DFT results

Ga4Bi3As (P-43m)
functional: r²SCAN+rVV10
density: 7.00 g/cm³
energy above competing phases: 47 meV/atom
cohesive energy: 2.92 eV/atom
states at Fermi level: 0.03 per eV per atom

Fe₂Ge₂Mn (Pmma)
functional: r2SCAN
density: 7.36 g/cm³
energy above competing phases: 65 meV/atom
cohesive energy: 4.11 eV/atom
states at Fermi level: 0.45 per eV per atom

Al₂Ho₃Ni₆ (Im3̄m)
functional: r2SCAN
density: 8.71 g/cm³
energy above competing phases: -24 meV/atom
states at Fermi level: 0.53 per eV per atom

Ba₅In₆O₁₄ (Cmc2₁)
functional: r2SCAN
density: 5.54 g/cm³
energy above competing phases: 85 meV/atom
cohesive energy: 4.77 eV/atom